DFT results

Formula, System, Method, Remark, Mean Born effective charge of Hf [e], Mean Born effective charge of O [e], Mean Born effective charge of N [e]
"N-substituted t-phase HfO2 (space group P42/nmc), 3.12% of anion sites N, 1.56% of O sites vacant for charge compensation", "pseudomorphic to the polar phase's (001) plane biaxially strained by -2%, adopting its own minimum-energy orientation, Hf32O61N2 cell", r²SCAN+rVV10, "the tetragonal cell is distorted, and is tetragonal only on average", 5.21, -2.63, -3.22